First-principles data

Zn₄CdMgO₆ [R3]; PBE0; calculated band gap: 3.3 eV
Sr₃As₄ [Fdd2]; HSE06@PBE; calculated band gap: 1.2 eV
SrPb [P21/m]; PBE; calculated band gap: 0.0 eV
ZnK₄P₂ [R3̄m]; PBE0@PBE; calculated band gap: 2.2 eV
Al₂Si₂O₇ [C2/c], (001)-oriented surface, 13.2-Å-thick slab; PBEsol; calculated band gap: 4.8 eV
SnSi₂Ge₃ [Pmn2₁], (100)-oriented surface, 6.2 Å slab, dangling bonds saturated with H; GLLB-SC; calculated band gap: 2.3 eV
ordered Mo₀.₅W₀.₅S₂, 2D sheet; HSE06; calculated band gap: 2.3 eV
rutile tin(IV) oxide [P4₂/mnm], (100)-oriented surface, 9.5-Å-thick slab; PBE+D3(BJ); calculated band gap: 1.5 eV; vs lab value: bulk SnO2 (rutile, P42/mnm): band gap 3.5 eV
ordered Mg₀.₅Cd₀.₅Se [R3m], (112̄0)-oriented surface, 6.4-Å-thick slab; HSE06; calculated band gap: 3.0 eV
Bi₂MnP₂I₂ [R3̄m]; LDA; calculated band gap: 0.0 eV
manganese monophosphide, film, in (100) orientation,, thickness ≈ 10 Å, B substituted for the outermost P; PBEsol; calculated band gap: 0.0 eV
PtIrSi₂ [Pmc2₁], (010)-oriented surface, 12.0-Å-thick slab; LDA; calculated band gap: 0.0 eV